Compound, Space group, System, Method, Remark, Result
trigonal TlMgCsCl₆, "P312, trigonal", "Se on the Cl site, 1 out of 18", PBEsol, -, total magnetic moment per cell 1 μ_B; maximum site-projected spin moment 0.637 μ_B
monoclinic CeKSiS₄, "P2₁/m, monoclinic", "N on the S site (site 2 of 3), 6.25% N doping", PBEsol, -, total magnetic moment per cell 3 μ_B; maximum site-projected spin moment 0.843 μ_B
monoclinic Fe₂P₂O₇, "C2/m, monoclinic", "Ag on the Fe site, 1 out of 6", PBEsol, -, total magnetic moment per cell 21 μ_B; maximum site-projected spin moment 3.749 μ_B
triclinic TaBiO₄, "P1̄, triclinic", "Co on the Ta site (site 1 of 2), 1 out of 4", r2SCAN, -, total magnetic moment per cell 2 μ_B; maximum site-projected spin moment 1.009 μ_B
4H-SnS₂, -, "Au on the Sn site, 1 out of 18", r²SCAN+rVV10, -, total magnetic moment per cell 1 μ_B; maximum site-projected spin moment 0.255 μ_B
rhombohedral VTi₃Te₈, "R3̄m, rhombohedral", "neutral N interstitial defect, 24-atom supercell", HSEsol, -, total magnetic moment per cell 3.256 μ_B; maximum site-projected spin moment 1.892 μ_B
chalcopyrite CdSiAs₂, "I4̄2d, tetragonal", "Fe on the Si site, 25% Fe doping", r2SCAN, -, total magnetic moment per cell 4 μ_B; maximum site-projected spin moment 3.340 μ_B
trirutile-type Ta₂NiO₆, -, "In on the Ta site, 1 out of 8", PBEsol, -, total magnetic moment per cell 6 μ_B; maximum site-projected spin moment 1.514 μ_B
trigonal Rb₂Sb₂Al₂O₇, "P3̄m1, trigonal", "H on the O site (5-fold site), 1 out of 14", r2SCAN, -, total magnetic moment per cell 1.001 μ_B; maximum site-projected spin moment 0.307 μ_B
monoclinic ZrCuBr₆, "C2, monoclinic", "neutral Zr vacancy, 32-atom supercell", BEEF-vdW, -, total magnetic moment per cell 1.994 μ_B; maximum site-projected spin moment 0.391 μ_B
HfTi3Ni4Si4, P-43m, "neutral Ni-on-Si antisite (site 2 of 2), 24-atom cell", mBJ, doubtful, total magnetic moment per cell 0.427 μ_B; maximum site-projected spin moment 0.174 μ_B
tetragonal MgCs₃H₅, "I4/mcm, tetragonal", "Ag on the Mg site, 1 out of 4", HSE06, -, total magnetic moment per cell 0.997 μ_B; maximum site-projected spin moment 0.222 μ_B
monoclinic GaCaLiN₂, "P2₁/c, monoclinic", "Co on the Li site, 25% Co doping", MGGAC, -, total magnetic moment per cell 2 μ_B; maximum site-projected spin moment 1.875 μ_B
orthorhombic RbIO₃, "Pmn2₁, orthorhombic", "P on the O site (2-fold site), 1 out of 24", PBEsol+D3, -, total magnetic moment per cell 1 μ_B; maximum site-projected spin moment 0.749 μ_B
trigonal GeBrAt, "P3m1, trigonal", "neutral At vacancy, 27-atom supercell", rVV10, doubtful, total magnetic moment per cell 0.496 μ_B; maximum site-projected spin moment 0.059 μ_B
rhombohedral Lu₂Te₃, "R3̄, rhombohedral", "Zr on the Lu site (site 2 of 3), 1 out of 12", N12, doubtful, total magnetic moment per cell 0.108 μ_B; maximum site-projected spin moment 0.054 μ_B
RbSbF3Br, P-1, "Ge substituting for Sb, 1 in 6", BLYP, -, total magnetic moment per cell 1 μ_B; maximum site-projected spin moment 0.371 μ_B
monoclinic Mg₂Ca₇N₆, "C2/m, monoclinic", "S on the N site (5-fold site), 1 out of 12", PBEsol, -, total magnetic moment per cell 0.944 μ_B; maximum site-projected spin moment 0.048 μ_B
tetragonal Cd₅OS₄, "I4̄m2, tetragonal", "P on the S site (site 2 of 2), 1 out of 12", SOGGA, -, total magnetic moment per cell 1 μ_B; maximum site-projected spin moment 0.236 μ_B
monoclinic Sb₂STe₂, "Cm, monoclinic", "Br on the S site (3-fold site), 1 out of 6", HSE06+D3(BJ), doubtful, total magnetic moment per cell 0.000 μ_B; maximum site-projected spin moment 0.000 μ_B
rhombohedral Ca₂KO₆I, "R3, rhombohedral", "neutral Ca vacancy (site 1 of 2), 40-atom supercell", mBEEF, -, total magnetic moment per cell 2 μ_B; maximum site-projected spin moment 0.364 μ_B
tetragonal zircon VBiO₄, -, "Li on the vanadium site, 12.5% Li doping", GAM, -, total magnetic moment per cell 2 μ_B; maximum site-projected spin moment 0.299 μ_B
trigonal CdAgLaP₂, "P3m1, trigonal", "Co on the Ag site, 1 out of 9", PBEsol, -, total magnetic moment per cell 2 μ_B; maximum site-projected spin moment 1.569 μ_B
cubic SnBaO₃, -, "Mg on the Sn site, 1 out of 8", WC, "doubtful: a missing or small moment may come from starting with too little spin, or none", total magnetic moment per cell 0.000 μ_B; maximum site-projected spin moment 0.000 μ_B
monoclinic FeSeO₃F, "P2₁/c, monoclinic", "neutral Se vacancy, 48-atom supercell", r2SCAN, not the ground state, total magnetic moment per cell 40 μ_B; maximum site-projected spin moment 4.085 μ_B
H3CuZnO3Cl, P21/m, "neutral O vacancy (site 1 of 2), 36-atom cell", r2SCAN, -, total magnetic moment per cell 2 μ_B; maximum site-projected spin moment 0.693 μ_B
CsBaIrH6, F-43m, "neutral Ba interstitial, 72-atom cell", LDA, "doubtful: the moment doesn't fit the electron count, so bands are partly filled on this k-mesh", total magnetic moment per cell 0.859 μ_B; maximum site-projected spin moment 0.037 μ_B
tetragonal AgLaO, "P4/nmm, tetragonal", "Mn on the Ag site, 1 out of 8", r2SCAN, "doubtful: the moment doesn't fit the electron count, so bands are partly filled on this k-mesh", total magnetic moment per cell 5.332 μ_B; maximum site-projected spin moment 4.611 μ_B
triclinic Ga₇N₂P₃As₂, "P1, triclinic", "neutral Ga vacancy (site 6 of 7), 28-atom supercell", HSE06, doubtful, total magnetic moment per cell 1 μ_B
monoclinic As₂S₅, "C2/c, monoclinic", "I on the S site (site 2 of 3), 1 out of 20", r²SCAN+D3(BJ)-ATM, -, total magnetic moment per cell 1 μ_B; maximum site-projected spin moment 0.169 μ_B
trigonal CrW₄VN₆, "P3m1, trigonal", "Cu on the Cr site, 1 out of 4", HSE06, -, total magnetic moment per cell 8.84 μ_B; maximum site-projected spin moment 2.541 μ_B
triclinic Co₂B₂O₅, "P1̄, triclinic", "F on the O site (site 5 of 5), 1 out of 20", r²SCAN+rVV10, -, total magnetic moment per cell 23 μ_B; maximum site-projected spin moment 2.628 μ_B